Calculated properties

compound & space group & case & theory & mean outward displacement of first-shell atoms from the defect site [Å] & maximum change in position of a host atom [Å] \\
\hline
Ga2Pt9Ta & P4/mmm & neutral Pt vacancy defect (Vac(Pt)) (site 1 of 4), 24-atom cell & DFT-r2SCAN & -0.047 & 0.074 \\
Ag3Al4GaLa2 & P-4m2 & neutral Al vacancy defect (Vac(Al)) (site 3 of 3), 30-atom cell & DFT-r2SCAN & -0.164 & 0.234 \\
Co2CrW & P4/mmm & neutral Cr vacancy defect (Vac(Cr)), 32-atom cell & DFT-r2SCAN & -0.016 & 0.073 \\
AgAl2Cu3 & P3m1 & neutral Cu vacancy defect (Vac(Cu)) (site 3 of 3), 54-atom cell & DFT-r2SCAN & -0.003 & 0.096 \\
RhSi2V5 & P-4m2 & neutral Si vacancy defect (Va(Si)), 32-atom cell & DFT-r2SCAN & -0.026 & 0.067 \\
ordered ZnSe0.6Te0.4 & R3m & neutral antisite Se on the Te sublattice (Se(Te)) (site 1 of 2), 40-atom cell & DFT-r2SCAN & -0.125 & 0.170 \\
AuRuZn2 & P4/mmm & neutral antisite Au on the Ru sublattice (Au(Ru)), 32-atom cell & DFT-r2SCAN & 0.048 & 0.063 \\
MgCu4Zn3 & P4/mmm & neutral Cu vacancy, 32-atom cell & DFT-r2SCAN & -0.023 & 0.172 \\
AuMn2S4 & Fd-3m & neutral antisite Au on the S sublattice (Au(S)), 28-atom cell & DFT-PBEsol & 0.217 & 0.481 \\
Ba2Pd4Sn3Sr & P-4m2 & neutral Pd vacancy defect (Vac(Pd)) (site 2 of 3), 30-atom cell & DFT-r2SCAN & -0.004 & 0.150 \\
ordered Sc0.5Al0.5N & P4mm & neutral antisite Al on the Sc sublattice (Al(Sc)) (site 1 of 3), 48-atom cell & DFT-r2SCAN & -0.080 & 0.116 \\
ordered In0.875Ga0.125Te0.375Se0.625 & P3m1 & neutral In vacancy defect (Vac(In)) (site 2 of 7), 48-atom cell & r2SCAN+D3(BJ) & -0.755 & 1.943 \\